## a-GaZnO (Ga:Zn = 5:1), Ga atom (bonded to 4 O; 3.61 Å from the defect) at interstitial H (charge +1; as a hydroxyl; nearest metals Ga at 2.4 Å, Zn at 2.6 Å, Ga at 2.6 Å, Zn at 3.1 Å and Ga at 3.1 Å)
HSE06 on r²SCAN geometries results
remark: such values missed their lab check; a learned potential made the glass; includes a lasting rearrangement of the glass
⁷¹Ga quadrupolar coupling constant C_Q: 13.4 MHz

## amorphous Ga-Zn oxide (Ga:Zn = 1:1), Ga atom (bonded to 4 O; 3.09 Å from the defect) at an O vacancy (charge 0; the missing O was bonded to 2 Ga and 1 Zn; nearest metals Zn at 1.4 Å, Ga at 1.7 Å, Ga at 3.0 Å, Ga at 3.1 Å and Ga at 3.4 Å)
r2SCAN results
remark: such values missed their lab check; a learned potential made the glass
⁷¹Ga quadrupolar coupling constant C_Q: 20.7 MHz
quadrupolar asymmetry parameter ηQ: 0.13

## amorphous Ga-Zn oxide (Ga:Zn = 2:1), Ga atom (with a share of the trapped electrons; neighbours O at 1.82, 1.88 and 1.93 Å; nearest metal Ga at 2.44 Å; 5.41 Å from the defect) at interstitial H (charge -1; as a hydroxyl; nearest metals Ga at 2.4 Å, Zn at 2.5 Å, Zn at 2.7 Å, Ga at 3.2 Å and Ga at 3.2 Å)
r2SCAN results
remark: such values missed their lab check; a learned potential made the glass; metals trap two of the electrons
⁷¹Ga quadrupolar coupling constant C_Q: 15.7 MHz
quadrupolar asymmetry parameter ηQ: 0.88

## a-InGaO (In:Ga = 1:5), Ga atom (bonded to 4 O at 1.85 to 1.91 Å), quenched, defect-free, sample ID 8
HSE06 on r²SCAN geometries results
remark: such values missed their lab check; a learned potential made the glass
⁷¹Ga quadrupolar coupling constant C_Q: 21.0 MHz